Calculated properties

Within DFT (r2SCAN), a neutral Mg vacancy (site 2 of 2) in Mg2Cd4ZnSe7 [R3m] (42-atom cell, from the pure elements) is found to have a ΔE$_{f}$ of 5.51 eV.
Within DFT-PBEsol, the (10$\bar{1}$0) ScRuIn surface [P$\bar{6}$2m, no. 189] (film 4.4 angstroms in thickness) is found to have a γ$_{surf}$ of 1.42 J m⁻².
VMn$_{2}$Co [Fm$\bar{3}$m, no. 225] was studied in DFT (r2SCAN) (remark: doubtful), where its average volume per atom equals 12.5 Å³ per atom.
A neutral Pb vacancy (site 2 of 3) in Mg2Pb3S3Se2 [Cm] (30-atom cell) was studied in hybrid DFT (HSE06), where its computed largest energy gap near the Fermi level equals 1.332 eV and its computed energy gap between occupied and unoccupied states equals 0.000 eV.
Within PBEsol+DMFT, the As$_{\mathrm{O}}$ defect (2-fold site) in zinc molybdenum oxide (ZnMoO$_{4}$) [P2/c, no. 13] (substitution level 1/16) is found to have a largest long-lived d-shell local moment in the paramagnetic state of 0.848 μ_B and a largest instantaneous d-shell magnetic moment of 1.692 μ_B.
The Ge$_{\mathrm{Ga}}$ defect (next to 1 P and 3 Sb) in Ga$_{8}$P$_{3}$As$_{2}$Sb$_{3}$ [P3m1, no. 156] (substitution level 1/24) was studied in r²SCAN+rVV10, where its substitution energy equals 1.30 eV.
the (10$\bar{1}$0) U$_{2}$Co$_{3}$Si surface [P6$_{3}$/mmc, no. 194] (film 4.4 angstroms in thickness) was studied in DFT (LDA), where its work function equals 3.75 eV.
the (100) Cd$_{2}$Zn$_{3}$S$_{5}$ surface [C2, no. 5] (film 4.4 angstroms in thickness) was studied in hybrid DFT (HSE06), where its computed band-gap energy equals 2.51 eV.